{"compound": "PbSnS2", "space_group": "No. 14", "method": "SevenNet-0 (machine-learned potential)", "cell volume per atom [Å^3/atom]": 26.8}
{"compound": "ScAl2BN4", "space_group": "No. 6", "method": "PBE", "formation energy [eV/atom]": -1.07}
{"compound": "In3P2Sb", "space_group": "No. 21", "method": "PET-MAD-S 1.6 (machine-learned potential)", "cell volume per atom [Å^3/atom]": 28.5}
{"compound": "NbMoReWS8", "space_group": "No. 25", "system": "biaxially strained by +2% in the (010) plane, cell otherwise fixed", "method": "PBE+D3(BJ)", "calculated band gap E_g [eV]": 0.00}
{"compound": "Cr2HfCN2", "space_group": "P3m1", "method": "SevenNet-l3i5 (machine-learned potential)", "remark": "without LO-TO splitting", "top zone-centre optical mode [cm⁻¹]": 649}
{"compound": "PbSi3C2Ge2", "space_group": "No. 160", "method": "PET-OMat-S (machine-learned potential)", "cell volume per atom [Å^3/atom]": 16.9}
{"compound": "Nb2Se5", "space_group": "No. 55", "method": "LDA", "remark": "doubtful: the gap is so narrow that the bands may be crossed or inverted", "calculated direct gap E_g,dir [eV]": 0.176}
{"compound": "Fe7Co", "space_group": "No. 229", "method": "PBEsol", "N(E) within ~0.2 eV of E_F [states/eV per atom]": 0.849, "electron spin polarization in an energy window around E_F [%]": 28.71, "largest local magnetic moment (spin contribution) [μB]": 2.355}
{"compound": "ScGe2SbTe5", "space_group": "No. 156", "method": "rVV10", "lowest zone-centre optic mode frequency (negative when imaginary) [cm⁻¹]": 11.24}
{"compound": "Na2ZnGe", "space_group": "No. 63", "system": "sheared by +1.2% between the [010] and [100] axes", "method": "PBE", "mean distance to the closest neighbouring atom [Å]": 2.799, "minimum first-shell distance around Zn [Å]": 2.451, "d_max from Zn to its first coordination shell [Å]": 2.759}
{"compound": "ZrSi2O6", "space_group": "C222", "method": "PBE", "formation energy [eV/atom]": -2.89}
{"compound": "zinc telluride", "method": "PBE", "ν_VRH": 0.281, "longitudinal sound velocity v_l (polycrystalline) [km/s]": 3.683, "polycrystalline shear wave velocity [km/s]": 2.033, "θ_D^el [K]": 218.2, "experiment": "Poisson's ratio 0.3, longitudinal speed of sound 3.8 km/s (298 K), Debye temperature 223 K (zincblende, from elastic constants, low-temperature limit)"}
{"compound": "AlB2-type vanadium diboride", "space_group": "No. 191", "method": "PET-OMAD-S (machine-learned potential)", "remark": "without LO-TO splitting", "top zone-centre optical mode [cm⁻¹]": 932}
{"compound": "BiSb3Se3Te3", "system": "sheet, +1.2% biaxial strain in its plane", "method": "PBEsol", "mean distance to the closest neighbouring atom [Å]": 2.902, "thickness between the outermost atoms [Å]": 7.035, "minimum first-shell distance around Bi [Å]": 2.885, "d_max from Bi to its first coordination shell [Å]": 3.086}
{"compound": "Ce2CdHgO6", "space_group": "R32", "system": "+2.4% biaxial strain in the (11-20) plane", "method": "CHGNet 0.3.0+D3(BJ) (machine-learned potential)", "total energy per atom referenced to zero strain [meV/atom]": 5.127, "average of the two in-plane principal stresses (tension taken as positive) [GPa]": 2.199}
{"compound": "Ti2N2O", "space_group": "No. 36", "system": "uniaxial strain ∥ [100]: -4.5%, transverse dimensions constant", "method": "vdW-DF", "total energy per atom referenced to zero strain [meV/atom]": 13.68, "uniaxial normal stress (compression negative) [GPa]": -5.398}